Simulation summary

Ag2HgGeSe4 (I-42m, tetragonal) | PET-OMAD-S (machine-learned potential) | lowest optical-branch frequency at the BZ center (negative for an imaginary mode): 22.52 cm⁻¹
Ca2PtB (R3m, rhombohedral) | SevenNet-l3i5 (machine-learned potential) | lowest optical-branch frequency at the BZ center (negative for an imaginary mode): 106.9 cm⁻¹
TiTaNb6 (Amm2, orthorhombic) | SevenNet-0 (machine-learned potential) | lowest optical-branch frequency at the BZ center (negative for an imaginary mode): 71.01 cm⁻¹
PdAuCu2 (R3m) | EAM (force field) | lowest optical-branch frequency at the BZ center (negative for an imaginary mode): 51.49 cm⁻¹
ZnPbF6 (R-3), +2% uniaxial strain along [1-100] | MACE-MPA-0 (machine-learned potential) | lowest optical-branch frequency at the BZ center (negative for an imaginary mode): 96.97 cm⁻¹
Pt2NiRu5 (I4/mmm, tetragonal) | r2SCAN | lowest optical-branch frequency at the BZ center (negative for an imaginary mode): 93.08 cm⁻¹
Y6Ge3Se2S (C2/m, monoclinic) | SevenNet-l3i5 (machine-learned potential) | lowest optical-branch frequency at the BZ center (negative for an imaginary mode): 70.67 cm⁻¹
RuIrAu2 (I-4m2, tetragonal) | LDA | lowest optical-branch frequency at the BZ center (negative for an imaginary mode): 114.0 cm⁻¹
KDyTe2 (R-3m) | PBEsol | lowest optical-branch frequency at the BZ center (negative for an imaginary mode): 88.80 cm⁻¹
SrNiAu2 (R3m) | PBEsol | lowest optical-branch frequency at the BZ center (negative for an imaginary mode): 62.18 cm⁻¹
AgGaGeO4 (I-4, tetragonal) | PBEsol | lowest optical-branch frequency at the BZ center (negative for an imaginary mode): 60.52 cm⁻¹ | average high-frequency dielectric constant: 3.837 | zero-frequency electronic refractive index (directional average): 1.959
TaCo2Al (Fm-3m, cubic), -0.75% isotropic strain within the (001) plane | HSE06 | lowest optical-branch frequency at the BZ center (negative for an imaginary mode): 198.2 cm⁻¹
TiIrRhSn (I-4m2) | HSE06 (remark: doubtful: differences from other cells or methods may come from unequal k-meshes, smearings or other settings) | lowest optical-branch frequency at the BZ center (negative for an imaginary mode): 119.3 cm⁻¹
Pd5Ge (R32) | r2SCAN | lowest optical-branch frequency at the BZ center (negative for an imaginary mode): 20.33 cm⁻¹
open-framework silicon (Si24) (Cmcm, orthorhombic) | SevenNet-l3i5 (machine-learned potential) | lowest optical-branch frequency at the BZ center (negative for an imaginary mode): 57.65 cm⁻¹
Ti2Pt2Au2InAl (P-4m2, tetragonal), lattice parameters set to Ti2Pt2Cu2InAl values | MACE-MPA-0 (machine-learned potential) | lowest optical-branch frequency at the BZ center (negative for an imaginary mode): 27.40 cm⁻¹